{"formula": "MgPtF6", "sg": "Fm-3m", "xc": "DFT (r2SCAN)", "ρ_calc [g cm⁻³]": 4.65, "formation energy with respect to competing phases [meV/atom]": 47, "cohesion energy [eV per atom]": 3.96}
{"formula": "Mg2MnF6", "sg": "P42/mnm", "xc": "r2SCAN+U", "remark": "without LO-TO splitting", "highest-frequency Γ mode without LO–TO splitting [cm-1]": 560}
{"formula": "MgGa₂SiN₄", "sg": "Pmn2₁", "case": "element: N, site: N2", "xc": "the Bethe-Salpeter equation for an X-ray absorption spectrum (on r2SCAN's bands)", "remark": "at one of N's 3 sites", "N K-edge XANES first-peak cross section (BSE) [Mb]": 2.92}
{"formula": "Zr₃TaCo₈", "sg": "R3m", "xc": "r2SCAN+DMFT at 600 K with a fixed double counting, paramagnetic, with an assumed rate for phonons", "remark": "with mostly assumed scattering", "DMFT-calculated specific electrical resistance at 600 K [micro-ohm cm]": 56, "DFT+DMFT thermopower S(600 K) [μV K⁻¹]": -6.9}
{"formula": "RbDy₂Cl₇", "sg": "Pnma", "xc": "r2SCAN+rVV10", "remark": "4f moments left out", "magnetic moment [μB per atom]": 0.00}
{"formula": "Mn₂Fe₃Al₄", "sg": "P3̄m1", "xc": "r2SCAN+DMFT at 600 K with a fixed double counting", "T_vis of a 10 nm metal film from DMFT [%]": 30, "PM-phase bandgap Eg in the DMFT calculation of optical spectra [eV]": 0.0, "conductivity spectral weight from 0 to 0.5 eV in DMFT, normalised to its band-theory value [%]": 73, "absorption coefficient at a wavelength of 5000 nm from dynamical mean-field theory [per μm]": 25.7, "5000 nm optical reflectivity within DMFT [%]": 82, "share of incident solar energy absorbed by a flat surface in DMFT [%]": 45.3}
{"formula": "Y₅Ir₄Si₁₀", "sg": "P4/mbm", "xc": "G₀W₀@r2SCAN", "hot-electron lifetime at 2 eV (G0W0) [fs]": 11.2, "inelastic mean free path (IMFP) of 2 eV electrons from G₀W₀ [nm]": 3.1, "inelastic mean free path (IMFP) of 5 eV electrons from G₀W₀ [nm]": 0.6, "τh at 2 eV (G₀W₀) [fs]": 6.5, "hole IMFP at 2 eV (G0W0) [nm]": 1.5}
{"formula": "Cu₃TaSe₂S₂ (010)", "sg": "Cmm2", "xc": "DFT (r2SCAN)", "surface energy per unit area [J/m^2]": 0.64}
{"formula": "In₂V₂O₇", "sg": "C2/m", "xc": "Meep, on r2SCAN+U with the gap of HSE06", "polarization extinction ratio (PER) of the wire grid at 365 nm [dB]": 10.7, "wire-grid polarizer transmittance at 365 nm [%]": 63}
{"formula": "Ba₃In₂O₆", "sg": "I4/mmm", "xc": "derived from AMSET without the carriers' screening of phonons (r2SCAN's bands fitted to HSE06's, with spin-orbit coupling), and from the phonons' Boltzmann equation (r2SCAN)", "peak p-type ZT at 600 K with the lattice thermal conductivity scaled from 300 K": 0.165}
{"formula": "ScNiSi", "sg": "Pnma", "case": "(101) surface, no spin", "xc": "DFT (r2SCAN)", "surface energy per unit area [J/m^2]": 1.51}
{"formula": "Ca₂AlTiO₅", "sg": "Ima2", "xc": "DFT (r2SCAN)", "width of the transparency window above the lowest plasmon [eV]": 3.49, "spectral bandwidth of optical hyperbolicity [eV]": 1.05, "chroma √(a*² + b*²)": 6, "CIELAB L*": 31, "CIELAB a*": -2, "CIELAB yellow-blue coordinate b*": -6}
{"formula": "Zr3GeN", "sg": "Cmcm", "xc": "DFT (r2SCAN)", "ΔEf [eV per atom]": -1.30}
{"formula": "Zr₈Al", "sg": "I4/mmm", "xc": "DFT (r2SCAN)", "ρ_calc [g cm⁻³]": 6.25, "formation energy with respect to competing phases [meV/atom]": 47, "cohesion energy [eV per atom]": 5.55, "electronic density of states at the Fermi level N(EF) [per eV per atom]": 0.92}
{"formula": "Mg2TeSe", "sg": "P-4m2", "xc": "DFT (r2SCAN)", "magnetic moment [μB per atom]": 0.00}
{"formula": "SrNi2F6", "sg": "P-31m", "xc": "DFT (r2SCAN)", "bulk modulus K [GPa]": 80}